Formula & Space group & Case & Method & Remark & Result \\
\hline
(110) stannite-type Cu2ZnGeS4 surface & - & - & r²SCAN & may be polar & surface energy per unit area 0.62 J/m2 \\
MgCd2Se2S & Cmc21 & bands: hse06, direction: fastest, kelvin: 300, field: 100, length: 50, alpha: 1.4 & ensemble Monte Carlo (on r²SCAN's valleys corrected by HSE06, with an input set by hand) & with an input chosen by hand & average electron velocity over the first 50 nm at 100 kV/cm 2.02 10⁷ cm/s; longitudinal electron mobility (∥ E, Monte Carlo) 390 cm²/Vs \\
Ti2Nb2C3 & R-3m & - & GGA-PBEsol & - & enthalpy of formation -0.77 eV atom⁻¹ \\
monoclinic ZnTi5N6 (zinc titanium nitride) & C2/m, #12 & - & r²SCAN, at 300 K with vibrations & - & mean atomic volume at T = 300 K (r²SCAN, lattice vibrations included) 9.66 Å3/atom \\
tetragonal Tl2HgSnSe4 (thallium mercury tin selenide) & I-42m, #121 & - & r²SCAN+rVV10 & - & average volume per atom 27.9 Å3/atom \\
monoclinic BaCu(SeO3)2 & C2/c, #15 & - & r²SCAN+U & - & enthalpy of formation -1.53 eV atom⁻¹ \\
monoclinic SrPbO2 (strontium lead oxide) & P2_1/c, #14 & (21-1) face & r²SCAN & - & surface energy per unit area 0.36 J/m2 \\
(109) tetragonal intermetallic Y3U2Ru4 surface & I4/mmm, #139 & - & r²SCAN & - & surface energy per unit area 1.54 J/m2 \\
cubic ZnSc2S4 (zinc scandium sulfide) & Fd-3m, #227 & (210) face & r²SCAN & - & surface energy per unit area 0.83 J/m2 \\
orthorhombic (NO2)SbF6 & Cmmm, #65 & - & HSE06 with spin-orbit coupling & - & valley splitting energy at the top of the valence band with the HSE06 hybrid functional 0.000 meV; Rashba character of the spin texture around the conduction band minimum in HSE06 0.00 %; HSE06 Rashba fraction of the VBM spin texture 0.00 % \\
rhombohedral Cs3Au3As2 (cesium gold arsenide) & R-3m, #166 & - & a thermal average over PBEsol's bands (fitted to HSE06's, with spin-orbit coupling) & - & hole conductivity effective mass (HSE06 bands) 0.939 m0 \\
triclinic Li3FeV4O12 (lithium iron vanadium oxide) & P1, #1 & temperature: 300 & HSE & - & fraction of the scattering of heat-carrying phonons arising from four-phonon (4ph) processes in an HSE06 Boltzmann transport calculation at 300 K 16.1 %; Λ_50 at 300 K (phonon BTE, HSE06) 16.9 nm \\